Simulation summary

Formula  Symmetry  Case  Method  Remark  Result  expt.
zircon-type ThGeO4  -  CB electrons  HSE06 with spin–orbit coupling  -  Seebeck coefficient at 300 K (doping 1e+18 per cm³) -404 μV/K; Seebeck coefficient at 300 K (doping 1e+19 per cm³) -213 μV/K; Seebeck coefficient at 300 K (doping 1e+20 per cm³) -70 μV/K  -
CrLiCsO4  P21/c  -  r2SCAN  -  mean on site force constant (Cs) 30 N/m; mean on site force constant (Li) 74 N/m; mean on site force constant (Cr) 1025 N/m; mean on site force constant (O) 266 N/m  -
RhFeBaO6  P312  600 K  r2SCAN+U  -  frequency below which heat is carried (50%) 65 cm-1; frequency below which heat is carried (90%) 268 cm-1  -
Al2CaSrSi2N6  P1  -  r2SCAN  signs depend on the cell's orientation  piezoelectric stress coefficient (e21) 0.10 C/m²; piezoelectric stress coefficient (e22) -0.17 C/m²; piezoelectric stress coefficient (e23) -0.37 C/m²; piezoelectric stress coefficient (e24) 0.02 C/m²; piezoelectric stress coefficient (e25) 0.23 C/m²; piezoelectric stress coefficient (e26) -0.42 C/m²  -
AlCdGd3S7  P63  -  r2SCAN and HSE06  -  highest polar longitudinal frequency 479 cm-1  -
AgBS2  P21  -  r2SCAN  without LO-TO splitting  highest zone-center phonon frequency 911 cm⁻¹  -
AgCs2I3  Pnma  -  r2SCAN+rVV10  -  rms displacement at 298 K (Cs, a) 0.182 Å; rms displacement at 298 K (Cs, b) 0.193 Å; rms displacement at 298 K (Cs, c) 0.188 Å; rms displacement at 298 K (Ag, a) 0.203 Å; rms displacement at 298 K (Ag, b) 0.208 Å; rms displacement at 298 K (Ag, c) 0.203 Å  -
Al2Ba3As4  Pnma  -  r2SCAN+rVV10  -  mean on site force constant (Ba) 60 N/m; mean on site force constant (Al) 130 N/m; mean on site force constant (As) 105 N/m  -
WBaF7  P21/m  -  r2SCAN+U  -  net magnetic moment 0.11 μB per atom  -
Pd2Nb  Immm  -  r2SCAN  -  rms displacement along one axis at 298 K (Nb) 0.067 Å; rms displacement along one axis at 298 K (Pd) 0.069 Å  -
CaLa2O4  Pnma  holes  HSE06 with spin–orbit coupling  -  highest power factor over relaxation time (300 K) 7.5 ×10¹⁰ W/(m K² s); highest power factor over relaxation time (600 K) 12 ×10¹⁰ W/(m K² s); highest power factor over relaxation time (900 K) 14 ×10¹⁰ W/(m K² s)  -
Gd2Mo3O12  P-421m  -  r2SCAN and HSE06  -  highest polar longitudinal frequency 1003 cm-1  -
Ti2MnGeO6  R3  -  r2SCAN+U  -  vibrational free energy (50 K) 61 meV/atom; vibrational free energy (100 K) 60 meV/atom; vibrational free energy (200 K) 50 meV/atom; vibrational free energy (298 K) 33 meV/atom; vibrational free energy (600 K) -57 meV/atom; vibrational free energy (1000 K) -233 meV/atom  -
ZrCuSiAs-type ZnLaAsO  P4/nmm  -  HSE06 with spin–orbit coupling  -  undoped carriers of each sign (600 K) 2.1e+14 per cm³; undoped carriers of each sign (900 K) 2.3e+16 per cm³  -
MoWSe2S2  P-3m1  600 K  r2SCAN+rVV10  -  frequency below which heat is carried (50%) 90 cm-1; frequency below which heat is carried (90%) 136 cm-1  -
In2Se3  R-3c  300 K  r2SCAN+rVV10  -  lattice thermal conductivity 2.1 W/(m K); isotopically pure lattice thermal conductivity 2.1 W/(m K); lattice thermal conductivity in 100 nm grains 1.5 W/(m K); lattice thermal diffusivity 1.3 mm²/s; isochoric heat capacity 1.57 MJ/(m³ K); heat capacity weighted anharmonic linewidth percent of frequency 3.2  In2Se3 (α1, hexagonal): thermal conductivity 1.05 W/(m K) (300 K, lattice part)